First-principles data

formula & case & method & remark & initial-state Si 2p binding energy shift relative to the same atom in the defect-free structure [eV] & final-state component of the Si 2p CLS vs. the same atom in the defect-free cell [eV] \\
\hline
SiO2 layer on the (111) surface of silicon & Si atom (bonded to 4 O at 1.60 to 1.63 Å; 3.7 Å from the defect's centre; 1.7 Å into the amorphous SiO2 from the interface) at interstitial H (charge 0; spin moment 1 μB; 2.0 Å into the amorphous SiO2 from the interface) in a stack & PBEsol ΔSCF on HSE06 geometries & atoms' shifts narrowly missed their lab check; one small model of the interface; a bond of the stack has broken; the frozen core made Si's shifts 12% too large in test molecules & 0.01 & -0.01 \\